First-principles data

With PBEsol, we obtain for AlAs$_5$Ga$_2$In$_2$ (R3m) (+2% (0001) biaxial strain) a lattice strain Δd/d$_0$ of the (0001) planes of -1.052 %. Calculations on MnS (R-3m) (+1.6% (0001) biaxial strain) with PBEsol yield a lattice strain Δd/d$_0$ of the (0001) planes of -1.431 %. With PBE+D3(BJ), we obtain for GaIn$_3$Se$_2$Te$_2$ (P3m1) (-1.6% (0001) biaxial strain) a lattice strain Δd/d$_0$ of the (0001) planes of 1.252 %. With PBE+D3(BJ), we obtain for 1T-PtSe$_2$ (P-3m1) (-1% (0001) biaxial strain) a lattice strain Δd/d$_0$ of the (0001) planes of 1.432 %. With PBE, we obtain for Fe2Ni (P-3m1) (-3.6% biaxial strain in the (0001) plane) a lattice strain Δd/d$_0$ of the (0001) planes of 2.027 %. With PBEsol, we obtain for CdO$_2$Zn (P3m1) (-1.5% (0001) biaxial strain) a lattice strain Δd/d$_0$ of the (0001) planes of 1.488 %. With PBEsol, we obtain for AlO$_3$Sc (R3c) (-1.6% (0001) biaxial strain) a lattice strain Δd/d$_0$ of the (0001) planes of 1.302 %. With PBEsol, we obtain for Al$_2$GeO$_6$Sn (R3) (-1.2% (0001) biaxial strain) a lattice strain Δd/d$_0$ of the (0001) planes of 0.703 %. With PBEsol, we obtain for Al$_5$As$_2$C$_6$Ga$_5$ (P3m1) (-0.5% (0001) biaxial strain) a lattice strain Δd/d$_0$ of the (0001) planes of 0.225 %. Calculations on Se$_{10}$SnTa$_4$ (R3m) (+2.4% (0001) biaxial strain) with PBE+D3(BJ) yield a lattice strain Δd/d$_0$ of the (0001) planes of -1.413 %. Calculations on BBrN$_2$Sr$_2$ (R-3m) (-2% (0001) biaxial strain) with PBEsol yield a lattice strain Δd/d$_0$ of the (0001) planes of 1.696 %. Calculations on CrFe3O6 (R3) (+2% biaxial strain in the (0001) plane) with PBE yield a lattice strain Δd/d$_0$ of the (0001) planes of -1.802 %.